Computed values

When Na2PdCl6 (R-3) is calculated with DFT (LDA), the average electron effective mass is 1.81 mₑ.

When Ni substituting for V in CaV2O4 (Cmcm) (1 in 12) is calculated with DFT-r2SCAN (remark: doubtful), the a is 3.034 angstrom, the lattice parameter b is 9.730 angstrom, the cell length c is 9.944 angstrom, the average of the 6 shortest interatomic distances from the doping site is 2.097 angstrom and the relative change in mean atomic volume is -0.481 %.

When a Rh substitutional on Lu in beta-lutetium disilicate (1 in 6) is calculated with SevenNet-l3i5 (machine-learned potential), the ΔE_sub is 9.2 eV.

We ran DFT-PBEsol on a neutral Ti vacancy (site 3 of 4) in Ti6NbBi (Amm2) (32-atom cell) and found that its D(E) averaged from about 0.4 eV below to about 0.4 eV above EF is 1.304 states/eV per atom.

When ordered Cs₀.₅Rb₀.₅Au(110) surface (Amm2, orthorhombic) (12.1 Å film) is calculated with revTPSS, the EA is 2.2 eV.

We ran HSE03 on the (11-20) surface of HfCu2 (P6/mmm) (10.6 Å film) and found that its calculated energy band gap is 0.0 eV.

We ran PET-OMAD-S (machine-learned potential) on an Ag substitutional on Ti in Ti₂NbHf₂C₅ (R3̄m, rhombohedral) (1 in 8) and found that its ΔE_sub is 7.1 eV.

We ran DFT-r2SCAN on AlIn₂ (Fddd, orthorhombic) and found that its formation energy per atom is 0.1 eV/atom.

We ran PET-OMAD-S (machine-learned potential) on Al₄NP₂As (Pmm2, orthorhombic) and found that its mean atomic volume is 18 Å^3/atom.

We ran HISS on BiGaCsH(112̄0) surface (P3m1, trigonal) (9.1 Å film) and found that its calculated energy band gap is 1.8 eV.

We ran GW (G0W0 from r²SCAN) on scandium dioxide (C2/m, monoclinic) and found that its calculated max. energy gap near EF is 5.631 eV and its calculated HOMO-LUMO gap is 5.631 eV.

When Al₂Pt₃Ca (P6/mmm, hexagonal) is calculated with DFT-r2SCAN, the incompressibility is 147 GPa.

We ran DFT-r2SCAN on a Sn substitutional on Fe in Al₆Fe (Cmcm, orthorhombic) (1 in 4) and found that its a is 7.593 angstrom, its lattice parameter b is 6.565 angstrom, its cell length c is 8.804 angstrom, its average of the 10 shortest interatomic distances from the doping site is 2.842 angstrom and its relative change in mean atomic volume is 6.876 %.

We ran DFT-HSE06 on Sr4PtAg (P4/mmm) and found that its D(E) averaged from about 0.4 eV below to about 0.4 eV above EF is 0.504 states/eV per atom.

When SnZn₅Sc₆ (Cmmm, orthorhombic) is calculated with r²SCAN+rVV10, the mean atomic volume is 19 Å^3/atom.

When a neutral Ca-site vacancy in a sheet of MnCa₂Br₆ (27-atom cell) is calculated with HSE12s, the calculated max. energy gap near EF is 3.314 eV, the calculated HOMO-LUMO gap is 1.061 eV, the total magnetization of the cell is 13 Bohr magnetons and the maximum site-projected spin moment is 4.617 Bohr magnetons.

When Sc₄Te₃SeCl₄ (Fmm2, orthorhombic) is calculated with r²SCAN+D3(BJ), the mean atomic volume is 28 Å^3/atom.

We ran DFT-PBEsol on InAuY(101̄0) surface (P6̄2m, hexagonal) (6.6 Å film) (remark: doubtful) and found that its D(E) averaged from about 0.2 eV below to about 0.2 eV above EF is 1.108 states/eV per atom.

When Rh substituting for Ta in wolframite-type GaTaO4 (P2/c) (1 in 4) is calculated with WC (remark: doubtful: it includes the strain energy of another functional's geometry), the ΔE_sub is 9.0 eV.

We ran vdW-DF-cx on AuNaSe₂(010) surface (P2₁/c, monoclinic) (12.5 Å film) (remark: doubtful: the gap is so narrow that the bands may be crossed or inverted) and found that its calculated energy band gap is 0.1 eV.

We ran DFT-PBEsol on platinum monosilicide(100) surface (I4/mcm, tetragonal) (8.2 Å film) and found that its surface energy σ is 1.3 J m-2.

When neutral Pt on the Cu site (site 1 of 2) in ZnCu₆Pt (P4/mmm, tetragonal) (32-atom cell) is calculated with BEEF-vdW, the D(E) averaged from about 0.4 eV below to about 0.4 eV above EF is 0.293 states/eV per atom.

We ran DFT (LDA) on CsCaSbBr6 (P312) (remark: doubtful: it relaxed to a cell whose proportions differ from the given one's by over 8%) and found that its calculated max. energy gap near EF is 2.705 eV and its calculated HOMO-LUMO gap is 2.705 eV.

We ran DFT-HSE06 on Au₆Pd₂Cr(100) surface (C2/m, monoclinic) (11.5 Å film) (remark: not the ground state; doubtful: it includes the strain energy of another functional's geometry) and found that its surface energy σ is 1.0 J m-2.

We ran PET-MAD-S 1.6 (machine-learned potential) on a neutral Au-site vacancy (next to 6 Bi and 2 Rh) in Bi₄Au₂Rh (C2/m, monoclinic) (28-atom cell, from the pure elements) and found that its formation enthalpy is 0.0 eV.

We ran PBEsol+DMFT on Al₂CuIr₂CrZr₂ (P4̄m2, tetragonal) and found that its largest lasting magnetic moment of any d shell in the paramagnetic regime is 2.939 Bohr magnetons and its max. d-shell μ_inst is 3.306 Bohr magnetons.

We ran PET-MAD-S 1.6 (machine-learned potential) on Sn substituting for Pd (site 1 of 2) in D022 NbPd3 (I4/mmm) (1 in 27) and found that its ΔE_sub is 0.6 eV.

When a neutral Au-on-Zn antisite (site 2 of 3) in Ni4AuZn3 (Pmma) (32-atom cell, from the pure elements) is calculated with vdW-DF-cx (remark: doubtful: it includes the strain energy of another functional's geometry), the formation enthalpy is 0.8 eV.

We ran MS-PBEl on Mo substituting for Fe in FeCuGe4 (Fmmm) (1 in 4) and found that its D(E) averaged from about 0.4 eV below to about 0.4 eV above EF is 0.442 states/eV per atom.

We ran DFT-r2SCAN on manganese aluminum(100) surface (Pmma, orthorhombic) (14.9 Å film) and found that its D(E) averaged from about 0.2 eV below to about 0.2 eV above EF is 0.534 states/eV per atom, its spin polarisation in the vicinity of the Fermi level is -35.34 % and its maximum site-projected spin moment is 3.799 Bohr magnetons.

When PdSrSb (I4₁md, tetragonal) is calculated with TASK, the D(E) averaged from about 0.2 eV below to about 0.2 eV above EF is 0.371 states/eV per atom.

We ran DFT (LDA) on V₃Nb₃C₄ (Amm2, orthorhombic) and found that its mean atomic volume is 10 Å^3/atom.